DFT results

Task: estimate the r2SCAN result for the (010) surface of Pt4InSn (Pmc21).
Answer: surface energy σ 1.2 J m⁻²

Task: estimate the r2SCAN result for the (111) surface of V5B6 (Cmmm).
Answer: surface energy σ 3.3 J m⁻²

Q: What does PBEsol give for the Lu4Nb5Mo3Ga6C6 (001) surface (Cm, monoclinic)?
A: The surface energy σ is 2.0 J m⁻².

Task: estimate the r2SCAN result for the CsBaZn[B(OH)4]F4 (100) surface (I-4, tetragonal).
Answer: surface energy σ 0.2 J m⁻²

Task: estimate the r2SCAN result for the (021) surface of Sc3P (Pnma).
Answer: surface energy σ 1.4 J m⁻²

Q: What does r2SCAN give for the Er4Ir7Ga6 (100) surface (Im-3m, cubic)?
A: The surface energy σ is 1.9 J m⁻².

Task: estimate the r2SCAN result for the Zr4W2GaB10 (0001) surface (P-6m2, hexagonal).
Answer: surface energy σ 2.5 J m⁻²

Task: estimate the r2SCAN result for the Ti2Ir5Ga (111) surface (P4/mmm, tetragonal).
Answer: surface energy σ 2.7 J m⁻²

Task: estimate the r2SCAN result for the (221) surface of ThNi4Al (Cmmm) (no spin).
Answer: surface energy σ 1.9 J m⁻²

Q: What does r2SCAN give for the BeZnGa4SnGeP8 (111) surface (P-42m, tetragonal) (remark: may be polar)?
A: The surface energy σ is 1.1 J m⁻².

Task: estimate the r2SCAN result for the Lu2Zr4Ga3N3 (110) surface (Cmcm, orthorhombic).
Answer: surface energy σ 1.7 J m⁻²

Q: What does r2SCAN give for the (001) surface of PbHg4CdZn3Sn3O16 (P2) (remark: may be polar)?
A: The surface energy σ is 1.0 J m⁻².

Q: What does r2SCAN give for the (11-23) surface of Ta3CoB5 (P-62c) (no spin)?
A: The surface energy σ is 3.1 J m⁻².

Q: What does r2SCAN give for the (101) surface of Cd3Zn13O2S14 (P-4m2) (remark: may be polar)?
A: The surface energy σ is 0.6 J m⁻².

Q: What does r2SCAN give for the Lu2Hf2Ti2Ga3N3 (110) surface (Cmc21, orthorhombic)?
A: The surface energy σ is 1.9 J m⁻².

Experimentally, SiO2 (phase not stated) has a mean surface energy of 0.287 J/m².
Task: estimate the r2SCAN result for the ideal beta-cristobalite silicon dioxide (100) surface.
Answer: surface energy σ 2.0 J m⁻²

Task: estimate the r2SCAN result for the (001) surface of Ta5(NH2)N8 (C2/m).
Answer: surface energy σ 0.5 J m⁻²

Q: What does r²SCAN+rVV10 give for the (210) surface of TlSe (thallium monoselenide) (Fm-3m, cubic)?
A: The surface energy σ is 0.4 J m⁻².

Q: What does r2SCAN give for the TaNb6W3 (113) surface (P21/m, monoclinic)?
A: The surface energy σ is 2.6 J m⁻².

Q: What does r2SCAN give for the RbBeNbO4 (10-10) surface (P31c, trigonal)?
A: The surface energy σ is 1.2 J m⁻².

Q: What does r2SCAN give for the CoNi (010) surface (Pbcm, orthorhombic)?
A: The surface energy σ is 2.3 J m⁻².

Q: What does r2SCAN give for the μ-phase Ta6Ni7 (01-12) surface?
A: The surface energy σ is 2.9 J m⁻².

Task: estimate the r2SCAN result for the Hf6NiGaSb (20-21) surface (P-6, hexagonal) (no spin).
Answer: surface energy σ 1.9 J m⁻²

Task: estimate the r2SCAN result for the TiNi6Si (331) surface (Fm-3m, cubic) (no spin).
Answer: surface energy σ 2.5 J m⁻²

Q: What does r2SCAN give for the (103) surface of ZrCo2Si2 (I4/mmm) (no spin)?
A: The surface energy σ is 2.2 J m⁻².

Q: What does r2SCAN give for the YMgPt (0001) surface (P-62m, hexagonal)?
A: The surface energy σ is 1.2 J m⁻².

Q: What does r2SCAN give for the MnFe5RhPt (110) surface (P4mm, tetragonal)?
A: The surface energy σ is 2.2 J m⁻².

Q: What does r2SCAN give for the Zn2Cr7SbSe2S6 (0001) surface (P-31m, trigonal)?
A: The surface energy σ is 0.7 J m⁻².

Task: estimate the r2SCAN result for the CdIn2GeN4 (010) surface (Pmn21, orthorhombic).
Answer: surface energy σ 1.4 J m⁻²

Q: What does r2SCAN give for the ScRh4Si2 (211) surface (Pnma, orthorhombic)?
A: The surface energy σ is 2.1 J m⁻².

Q: What does r2SCAN give for the PbZn8Sn3O16 (110) surface (P2, monoclinic)?
A: The surface energy σ is 1.2 J m⁻².

Task: estimate the PBEsol result for the Er2Ir6B (331) surface (Fm-3m, cubic).
Answer: surface energy σ 2.8 J m⁻²